- TaRu$_{5}$Si$_{4}$ [P4/mmm]: LDA volume per atom 12.7 Å³/atom
- BiFeO3 [P4mm], +1.5% uniaxial strain along [100]: r2SCAN+rVV10 length of lattice vector c 4.662 Å, theoretical density 7.999 g cm⁻³, mean nearest-neighbour distance 1.984 Å, min. Fe–1NN distance 1.833 Å, longest Fe–X distance (X = first-shell neighbor) 1.988 Å, avg. transverse strain ε$_{T}$ -0.573 %; vs expt.: unstrained BiFeO3 (rhombohedral R3c): density 8.33 g/cm³ (powder, X-ray density, XRD Rietveld)
- CuNb [Pm-3m]: LDA (VWN) near-Fermi-level density of states (DOS, window half-width ≈ 0.2 eV) 0.676 states/eV per atom, mean magnitude of the group velocity on the Fermi surface 4.206 10⁵ m/s
- TiNiSi-type TiPtGe: PET-OMat-S (machine-learned potential) bulk modulus K 168 GPa